First-principles data

amorphous Al2O3 with 7.2 OH per nm², Si atom (in I3Si; bonded to 3 I, and to O of the surface) of reacted SiI4 (split into I3Si (on O) and I (with no bond to the surface)), coverage 0.90 per nm² | PBEsol ΔSCF on r²SCAN+rVV10 geometries (remark: its lab check passed, but had no case like this; one small patch, and a learned potential made the glass; the surface is metastable, as it has a lower form; other products may be lower) | E_B(Si 2p3/2) (adsorbate-free surface E_vac = 0, calibrated to one experimental line) 107.65 eV
Si4O5N2 in non-crystalline form, one NO molecule, bottleneck in one glass model, ring made of 7 Si, 2 N and 5 O atoms, centred 1.81 Å from the nearest unperturbed host atom, closest guest–host contact N–O at 2.17 Å | r²SCAN+rVV10 (remark: not checked against measurements; a learned potential made the glass; the search can miss sites where the gas takes an electron or reacts) | permeation activation energy E_P (maximum along the most favorable pathway through the glass, measured from the free gas) 2.05 eV | E_TS − E_min for diffusion (TS: highest point of the easiest path through the glass, min: lowest-energy site) 2.38 eV | ZPE-corrected minus uncorrected permeation barrier 0.07 eV
isolated neutral Ge–Hg diatomic system, lowest electronic state found, unrestricted calculation | scalar-relativistic r²SCAN | ⟨S**2⟩ at r = 0.8 Å 0.00 | ⟨S**2⟩ at r = 0.9 Å 0.00 | ⟨S**2⟩ at r = 1 Å 2.01 | ⟨S**2⟩ at r = 1.1 Å 2.01 | ⟨S**2⟩ at r = 1.2 Å 2.01 | ⟨S**2⟩ at r = 1.3 Å 2.01
reaction TiCp2* + H* → Ti(Cp)* + CpH* on Al-terminated Al3Ti(110) | harmonic transition-state theory on optB88-vdW//rev-vdW-DF2 (remark: the same calculation in rev-vdW-DF2 missed its lab check on barriers; a lower path, on which other bonds change too, may exist; the barrier may be far too high, as the path may not begin at the reactant's lowest pose; the path may not begin at the reactant's pose; DFT didn't follow the whole path) | log10 k_b (s⁻¹ per site, unit coverages) at 300 °C 3.5
zircon-type hafnium orthosilicate, V_Hf, charge +1, spin 1/2, about C1 symmetry, nucleus: Si with 4 O at 1.60 to 1.70 Å, 1.7 Å from the atom with the most spin | r²SCAN on HSE06 geometries (remark: the state is in doubt) | spin density integrated over the atom's Voronoi cell -0.010 electrons
an isolated pair of neutral Rh atoms, lowest electronic state found | scalar-relativistic r²SCAN | energy separation of the two lowest-lying electronic configurations found at an internuclear distance of 0.35 Å 0.22 eV | energy separation of the two lowest-lying electronic configurations found at an internuclear distance of 0.45 Å 0.78 eV | energy separation of the two lowest-lying electronic configurations found at an internuclear distance of 0.5 Å 0.55 eV | energy separation of the two lowest-lying electronic configurations found at an internuclear distance of 0.6 Å 0.15 eV | energy separation of the two lowest-lying electronic configurations found at an internuclear distance of 0.7 Å 0.72 eV | energy separation of the two lowest-lying electronic configurations found at an internuclear distance of 0.8 Å 0.51 eV
tetragonal (P42/nmc) ZrO2 with In on 6.25% of the cation sites and compensating vacancies on 1.56% of the O sites, clamped to the polar phase's (111) plane at 0% biaxial strain, in its own lowest orientation, one quasi-random Zr30In2O63 cell | r²SCAN+rVV10 (remark: this method missed its lab check) | average low-frequency dielectric constant at constant strain 47.1 | clamped out-of-plane static dielectric constant, with the fourfold axis tilted about 55° from the normal 47.3 | smallest principal component of the clamped static dielectric tensor 19.1 | middle eigenvalue of the static dielectric tensor at fixed strain 58.9 | highest principal static relative permittivity at constant strain 63.4
tBuNH2 adsorbed on bare W(110), coverage 0.88 per nm², intact | vdW-DF2 (remark: the same calculation in r2SCAN+rVV10 missed its lab check) | electronic adsorption energy ΔE_ads, exothermic negative -1.03 eV
bare Mo(110), bis(diethylamino)silane adsorbed on a full inhibitor layer of butanethiol (bound by BuSH → C4H9S* + ½ H2; 5.9 per nm²), 1.54 nm² cell | r²SCAN+rVV10 (remark: not checked against measurements) | non-dissociative adsorption energy (negative if bound) -0.52 eV
reaction cyclo[C(CH2CH3)CH2CH2CHCH]* → EtCpH* + H* on Si-terminated IrSi(011) (axes b < a < c), EtCpH: 1-ethylcyclopentadiene | RPBE//rev-vdW-DF2 | energy barrier for the surface reaction from the adsorbed initial state 1.28 eV
amorphous InGaZnO_x (In/Ga/Zn molar ratio 3/1/2), O atom (bonded to 1 In, 1 Ga and 1 Zn; 2.71 Å from the defect) at an O vacancy holding one H (charge -1; as H on metal; the missing O was bonded to 1 In, 1 Ga and 2 Zn; nearest metals Zn at 1.9 Å, Ga at 1.9 Å, Zn at 2.4 Å, In at 3.2 Å and Ga at 3.4 Å) | HSE06 on r²SCAN geometries (remark: such values missed their lab check; a learned potential made the glass; it may ionize in a larger cell; metals trap two of the electrons, and in HSE06 such forms are almost never as stable as charge +1) | ¹⁷O quadrupolar coupling constant C_Q 5.77 MHz
(100) facet of CoSi, Co/Si-terminated, with adsorbed CN, surface cell area 1.17 nm² | optB88-vdW//rev-vdW-DF2 (remark: not checked against measurements; the surface itself rearranges; at best metastable in rev-vdW-DF2; lies above a mixture of thinner and denser layers in rev-vdW-DF2) | average formation energy per adsorbate at a coverage of 10.2 nm⁻², relative to gas-phase CH4, NH3 and H2 2.74 eV
NiSi2 (nickel disilicide) [Fm-3m], Nb_Ni | r2SCAN (remark: not checked against measurements) | isotropic elastic dipole (positive for lattice expansion) 16.2 eV
Si(111) with a single hydrogen atom chemisorbed on each first-layer silicon atom, etch step (*Si)Ge(OH)3 + HF(g) → *SiH + GeF(OH)3(g) (HF breaking the last Ge-Si back bond), 1.15 nm² surface cell | rev-vdW-DF2//r²SCAN+rVV10 (remark: not checked against measurements) | adsorption energy ΔE_ads of the unreacted species (more negative = more strongly bound) -0.58 eV | overall reaction energy (isolated reactants to isolated products) 0.09 eV | E(adsorbed products) − E(separated reactants) -0.16 eV | desorption energy E_des of the volatile product 0.25 eV
wurtzite Al0.67Sc0.33N with As on 4.17% of the anion sites, stress-free, one quasi-random Al32Sc16N46As2 cell, single domain | r²SCAN+rVV10 (remark: not checked against measurements) | 33 component of the piezoelectric stress tensor e 2.02 C/m2 | 31 component of the piezoelectric stress tensor e -0.61 C/m2 | 15 component of the piezoelectric stress tensor e -0.26 C/m2 | e31,f piezoelectric coefficient of a substrate-clamped film -1.60 C/m2
OH-terminated amorphous HfO2 (6.7 OH nm⁻²), (dimethylamino)trimethylsilane adsorbed, 1.19 nm² supercell | transition-state theory on ωB97M-V//r²SCAN+rVV10 (remark: not checked against measurements; one patch of a glass that a learned potential made) | Arrhenius activation energy for molecular desorption (250 °C) 1.18 eV | common logarithm of k_des in s⁻¹ for the molecularly adsorbed species leaving intact at 150 °C 5.3 | common logarithm of k_des in s⁻¹ for the molecularly adsorbed species leaving intact at 250 °C 8.0 | common logarithm of k_des in s⁻¹ for the molecularly adsorbed species leaving intact at 350 °C 9.8 | common logarithm of k_des in s⁻¹ for the molecularly adsorbed species leaving intact at 450 °C 11.1
bixbyite In2O3 [Ia-3], Hf on In's site, on the 24d site with 6 O neighbours at a mean 2.19 Å, with the pure elements as reservoirs | r²SCAN with HSE06 band edges (remark: not checked against measurements) | defect formation enthalpy with the Fermi energy at midgap -6.78 eV | equilibrium charge state for a mid-gap Fermi level 1 e
hydroxylated α-cristobalite SiO2(101) with 4.9 single silanols per nm², reaction O-HfCl3* + glycol → O-HfCl2(OCH2CH2OH)* + HCl (co-reactant's ligand exchange; following O-H* + HfCl4 → O-HfCl3* + HCl; the grafted Hf is bonded to one O and one OH of the surface), 1.63 nm² surface cell | r²SCAN+rVV10 (remark: not checked against measurements) | E_ads of the unreacted molecule (negative = bound) -1.60 eV | reaction energy ΔE, separated reactants → separated products -0.41 eV | reaction energy at the most stable site found, from separated reactants to separated products -0.69 eV | reaction energy to the adsorbed product state, referenced to the separated reactants, before desorption -0.87 eV | desorption energy E_des (gaseous product) 0.46 eV
NH2 adsorbed on Rh(111) precovered with 4.0 NH per nm², 1.01 nm² cell | optB88-vdW//rev-vdW-DF2 (remark: the same calculation in rev-vdW-DF2 missed its lab check on clean surfaces) | reaction energy of formation from gaseous NH3 and gaseous H2 -0.24 eV | change in adsorbate binding energy from the clean surface (positive = weakened, negative = strengthened) 0.24 eV
reaction Ru(acac)2* + H* → Ru(acac)* + Hacac* on Ru/Si-terminated CsCl-type RuSi(110), Hacac: acetylacetone (enol), acac: acetylacetonate | RPBE//rev-vdW-DF2 (remark: the surface itself rearranges; the barrier may be too low, as DFT didn't follow the whole path; DFT didn't follow the whole path) | reaction barrier referenced to the separately adsorbed reactants 0.97 eV
the C11b MoSi2(110) / Si-terminated fluorite NiSi2(111) junction, listed from the bottom up, matched at 3:4 surface cells, strained by up to 1.5%, close-packed rows parallel | PBEsol (remark: the same calculation in r2SCAN missed its lab check; an idealized interface; a lower structure may exist) | work of adhesion per unit area for NiSi2 atop MoSi2 2.39 J m-2
MgO [Fm-3m], As on O's site, neutral, 1 unpaired electron, 1e20 defects/cm³ | PBEsol (partly with r²SCAN force constants) + T-matrix and Boltzmann transport (remark: the same calculation in r2SCAN missed its lab check; leaves out scattering by the defect's spin or reorientation; sensitive to a small gap between the defect's levels) | κ_ph at T = 200 K 43.2 W m-1 K-1 | κ_ph at T = 400 K 25.9 W m-1 K-1 | κ_ph at T = 600 K 18.1 W m-1 K-1
oxygen vacancy with incorporated nitrogen near the interface between amorphous Al2O3 and the amorphous InGaZnO4 beneath it, d_int = 1.2 Å (in a-Al2O3, from interface #1) | HSE06 (remark: one site in one model) | net spin magnetic moment in charge state +1 0.00 Bohr magnetons | minimum bond length at the N atom (N–O bond), charge state +1 1.45 Å | intrinsic atomic orbital charge, N atom, q = +1 -0.65 e
gaseous W(O)Me2⁺, doublet, cation of: dimethyloxotungsten | ωB97X-D3(BJ) | zero-point vibrational energy 1.990 eV